Calculated properties

When a short-circuited IrO₂(100)/HfO₂(001)/IrO₂(100) capacitor with a polar Pca2_1 film and O-terminated electrodes (8 cation planes thick, rutile IrO2 strained to fit the film, abrupt single-domain model, polarization counted from cubic fluorite) is calculated with RPBE on r²SCAN+rVV10 geometries (remark: not checked against measurements; the electrode is strained by up to 5.1%; the film became distorted at an interface), the internal electric field along the film normal (positive along the polarization) is -10.1 MV/cm.

When gaseous Sn(vinyl)4⁻ (doublet, anion of: tetravinyltin) is calculated with ωB97X-D3(BJ) (remark: the ion is at best metastable), the Hirshfeld partial charge on tin is 0.30 e, the least positive Hirshfeld charge on one vinyl ligand is -0.36 e, the most positive Hirshfeld charge on one vinyl ligand is -0.29 e, the Hirshfeld spin population on the Sn atom is 0.46, the lowest Hirshfeld spin population on one vinyl ligand is 0.02 and the highest Hirshfeld spin population on one vinyl ligand is 0.25.

We ran r2SCAN on Pca2₁ Hf₀.₅Zr₀.₅O₂ with 6.25% Si on the cation sites (no applied stress, random alloy modelled by one Hf₁₅Zr₁₅Si₂O₆₄ SQS, single-domain, axis convention: 1 the longest axis, 3 parallel to P on the fluorite-referenced branch) (remark: not checked against measurements) and found that its effective thin-film piezoelectric constant d33,f, clamped in plane, along c is -13.04 pm/V.

When the reaction OH* + BuSH → SBu* + H2O (BuSH = butanethiol) on amorphous TiO₂ surface with an OH density of 4.1 nm⁻² (1.46 nm² of surface per supercell) is calculated with ωB97M-V//r²SCAN+rVV10 (remark: not checked against measurements; one patch of a glass that a learned potential made), the energy of the adsorbed products relative to the separated reactants is -0.66 eV, the ΔE, separated reactants → separated products is -0.01 eV and the E_des of the gaseous product is 0.65 eV.

When interstitial O in amorphous Ga-Zn oxide (Ga:Zn = 1:5) (at a site where it rests at charge 0 as a peroxide ion, with O bonded to Zn at 2.03 Å, Zn at 2.04 Å, Zn at 2.06 Å, and O bonded to Zn at 1.93 Å, Zn at 2.10 Å) is calculated with r2SCAN (remark: a learned potential made the glass; not checked against measurements, and a related check on crystals missed; the RPA puts such levels lower in energy; one site in one model), the Ec − ε(0/−2) is 0.72 eV.

We ran PBEsol on HSE06 geometries on interstitial N in wurtzite AlN (charge +1, spin 1, about Cs symmetry, nucleus: Al with 4 N at 1.87 to 1.90 Å, 4.46 Å from the atom with the most spin, mean of 2 alike) (remark: the isotropic part lacks core polarization) and found that its ²⁷Al Fermi contact coupling A_iso is 4.06 MHz and its ²⁷Al dipolar hyperfine coupling b (A∥ = a_iso + 2b) is 0.62 MHz.

We ran ωB97M-V//ωB97X-D3(BJ) on the process e⁻ + (CF₃CO)₂O → CF₃C(O)OCO + CF₃⁻ (dissociative attachment, gas phase) (parent molecule: trifluoroacetic anhydride) (remark: not checked against measurements) and found that its thermochemical threshold Eth(0 K) is 2.00 eV.

When BHF₂* → BF₂* + H* on Ru(0001) is calculated with harmonic transition-state theory on optB88-vdW//rev-vdW-DF2 (remark: the same calculation in rev-vdW-DF2 missed its lab check on barriers), the log10(k_rev/s⁻¹) at 300 °C, per site at unit coverages is 11.8 and the log10 of the reactive sticking coefficient at 300 °C is 0.0.

We ran r²SCAN + Landauer transport on the Σ9 (111)/(-1-15)[1-10] asymmetric tilt grain boundary in bcc W (remark: this method missed its lab check) and found that its areal resistance is 1.76 fΩ m², its electron reflection coefficient R (mean), (111) side incidence is 59.4 %, its electron reflection coefficient R (mean), (1̄1̄5) side incidence is 61.0 % and its specific Landauer conductance (per unit area) is 0.3420 ×10¹⁵ S/m².

We ran r²SCAN with HSE06 band edges + a hydrogenic model with r²SCAN's band mass on interstitial Cu in zinc-blende BP (F-43m) (remark: a lower state may be missing; less sure for a partly filled d or f shell) and found that its ε(+1/0) − Ev is 1.91 eV and its Ec − ε(+1/0) is 0.06 eV.

When a Hf atom (in C6H19HfInN3O2; bonded to O and 3 N) of the adsorbed product of the step In-O-H* + Hf(NMe2)4 → In-O-Hf(NMe2)3* + HNMe2 (earlier: InMe3 binds at O-H and loses Me as CH4, then H2O replaces the grafted group's Me with OH, releasing CH4 (twice)) on (101) surface of α-cristobalite SiO₂ with a single-silanol density of 4.9 nm⁻² (at a coverage of 0.61/nm²) is calculated with r²SCAN ΔSCF on r²SCAN+rVV10 geometries (remark: not checked against measurements; the product may have lower forms; less sure for a transition metal in a compound), the ΔEb(Hf 4f7/2) with respect to Hf with 4 N nearest neighbors in gaseous Hf[N(CH3)2]4 is 1.26 eV, the initial-state part of the Hf 4f7/2 shift (relative to Hf bonded to 4 N in gaseous Hf(NMe2)4) is 1.70 eV and the final-state (screening) part of the Hf 4f7/2 shift (relative to Hf bonded to 4 N in gaseous Hf(NMe2)4) is -0.44 eV.

When solid Hf(C5H5)3 (molecular crystal, space group P63/m, 2 formula units per primitive cell) is calculated with rev-vdW-DF2, the d_avg(Hf–C) is 2.555 angstrom, the nearest C–H distance between neighboring molecules is 2.70 angstrom, the smallest intermolecular H–H separation is 2.34 angstrom and the smallest intermolecular C–C separation is 3.54 angstrom.

We ran r²SCAN+rVV10 on tetrakis(dimethylamido)hafnium adsorbed on a full inhibitor layer of acetic acid (bound by AcOH + OH* → C2H3O2* + H2O; 5.7 per nm²), less one molecule per cell, on wurtzite CoO(0001) with 5.7 bridging OH per nm² (a model of native cobalt oxide) (1.40 nm² of surface per supercell) (remark: not checked against measurements) and found that its energy of molecular adsorption, with negative values meaning bound is -0.83 eV.

When Mo-for-Cu substitution in amorphous Cu₅₀Zr₅₀ (sample mean, one value per site) is calculated with RPBE on r²SCAN geometries (remark: not checked against measurements; a learned potential made the glass; some hops end in hardly any well; only 2 sites gave a value; sites were chosen for an easy hop of the host's atom), the barrier to jump into a neighbouring Cu vacancy is 0.88 eV.

When the gas-phase reaction Al(Me-amd)(C2H5)2 → AlH(Me-amd)(C2H5) + C2H4 (Me-amd: N,N'-dimethylacetamidinate) is calculated with r²SCAN+rVV10//PBE0-D3(BJ) (remark: the same calculation in ωB97M-V missed its lab check on main-group barriers), the enthalpy barrier at 298 K for one step is 185.2 kJ mol⁻¹.

When a Mo interstitial in bixbyite Dy₂O₃ (Δμi = 0 for all elements, relative to the elemental phases) is calculated with HSE06 (remark: a lower state may be missing; a hybrid suits this metal reservoir poorly; the guest's 4f shell is frozen; not checked against measurements), the formation energy for EF in the middle of the band gap is 3.22 eV, the q minimizing the formation energy E_f(q) at EF = Eg/2 above the VBM is 3 e, the formation energy in the +5 charge state with the Fermi level at the valence band maximum is -7.42 eV, the formation energy in the +4 charge state with the Fermi level at the valence band maximum is -6.32 eV, the formation energy in the +3 charge state with the Fermi level at the valence band maximum is -4.99 eV and the formation energy in the +2 charge state with the Fermi level at the valence band maximum is -2.15 eV.

When a surface Si atom (bonded to F and 2 Si, and to C of the adsorbate; 1.4 Å below the adsorbate-free surface's top heavy atom; one of 2 alike) beside reacted CO (inserted into a surface Si-Si bond) on Si(100)-(2×1), with one F on each dimer atom (coverage 0.85 per nm²) is calculated with PBEsol ΔSCF on r²SCAN+rVV10 geometries (remark: other products may be lower), the Si 2p3/2 core-electron binding energy (CEBE) from the adsorbate-free substrate's vacuum level on a scale anchored to one measured line is 106.66 eV and the Si 2p3/2 BE shift from the substrate signal is 1.03 eV.

When the reaction Si-C + HF → Si-F + H-C of one molecule with one Si-C bond in amorphous SiOCN with 11 at.% H (Si₄₀O₄₀N₁₈C₁₀H₁₄ model) (at one 1.98 Å bond picked for a low transition state, with the attacked Si bonded to 2 O, 1 N and 1 C, and the leaving C to 2 H and 2 Si at angles of 97°, 109° and 140° to the bond) is calculated with r²SCAN on r²SCAN+rVV10 geometries (remark: barely checked against measurements; the glass is a bond-switching model; probably about 0.2 eV too low, to judge by coupled cluster on molecules), the ETS (vs. free gas + empty glass) is 0.66 eV and the reaction barrier measured from the molecule's most stable state beside the bond is 1.12 eV.

When a short-circuited ZrB₂(0001)/Al₀.₆₇Sc₀.₃₃N(0001)/ZrB₂(0001) capacitor with a wurtzite film and B-terminated electrodes (8 cation layers, cation-ordered alloy with the minority species in zigzag chains, AlB₂-structured ZrB₂ strained into lattice match with the film, sharp-interface monodomain model) is calculated with PBEsol in Quantum ESPRESSO on r²SCAN+rVV10 geometries (remark: not checked against measurements), the internal electric field along the film normal (positive along the polarization) is 5.9 MV/cm.

When the breakup of the free negative ion WO₂Br₂⁻ into WOBr₂⁻ and O fragments is calculated with ωB97M-V//ωB97X-D3(BJ) (remark: not checked against measurements), the dissociation energy (T = 0 K) is 7.18 eV.

We ran rev-vdW-DF2 on bond scission in SiHCl₃* yielding SiHCl₂* + Cl* on Si-terminated HfSi(210) (axes chosen so that b < c < a) (remark: not checked against measurements) and found that its reaction energy for separately adsorbed reactants and products is -0.91 eV.

When the reaction Cl* + H* → HCl(g) (recombinative desorption) with one atom from each of two neighbouring top atoms that aren't dimerised (GeH-Cl and SnH-H) on otherwise H-covered Ge(001)-2×1 (2.56 nm² cell) is calculated with transition-state theory on HSE06-D3(BJ)//r²SCAN+rVV10 (remark: r2SCAN+rVV10 missed its lab check on barriers; a lower path may exist), the log10 k (k in s⁻¹) at 300 °C is -1.4, the log10 k (k in s⁻¹) at 400 °C is 0.7 and the log10 k (k in s⁻¹) at 500 °C is 2.3.

When the gas-phase dissociative ionization e⁻ + disilazane → SiH3NHSiH2 + H⁺ + 2 e⁻ is calculated with r²SCAN-D4//ωB97X-D3(BJ) (remark: not checked against measurements), the thermochemical threshold Eth(0 K) is 17.27 eV.

When BH2N(C(CH3)(NCH3))(CH3) adsorbed on Ni(111) is calculated with rev-vdW-DF2 (remark: this method missed its lab check on binding energies), the ΔG_ads (harmonic approximation, 200 °C, 10 Pa) is -0.81 eV, the ΔG_ads (harmonic approximation, 300 °C, 10 Pa) is -0.48 eV and the ΔG_ads (harmonic approximation, 400 °C, 10 Pa) is -0.17 eV.